Calculated properties

Calculations on the (10-11) face of Au₄Al (R-3m, No. 166) (10.3 Å thick layer) with EAM (force field) yield an E_surf of 1.07 J m-2.

Calculations on the (0 1 0) face of Ge₂STe (Cm, No. 8) (4.0 Å thick layer) with rSCAN (remark: doubtful: it includes the strain energy of another functional's geometry) yield an E_surf of 0.19 J m-2.

With PBE, we obtain for the (11-20) face of InGaAlAs₃ (P3m1, No. 156) (8.2 Å thick layer) (remark: doubtful: it includes the strain energy of another functional's geometry) an E_surf of 0.55 J m-2.

With PBE+D3(BJ), we obtain for the (110) surface of SrB6 (Pm-3m) (5.9 Å film) (remark: doubtful: it includes the strain energy of another functional's geometry) an E_surf of 3.12 J m-2.

Calculations on the (1 0 0) face of rutile chromium dioxide (4.4 Å thick layer) with PBEsol yield an E_surf of 1.08 J m-2.

With PBE, we obtain for the (10-10) face of tantalum mononitride (P-62m, No. 189) (16.3 Å thick layer) (remark: doubtful: it includes the strain energy of another functional's geometry) an E_surf of 2.75 J m-2.

Calculations on the (3 1 1) face of fluorite-type lanthanum dihydride (Fm-3m, No. 225) (10.1 Å thick layer) with WC yield an E_surf of 1.39 J m-2.

Calculations on the (1 0 1) face of TlSe-type thallium indium ditelluride (8.1 Å thick layer) with PW91 (remark: doubtful: it includes the strain energy of another functional's geometry) yield an E_surf of 0.38 J m-2.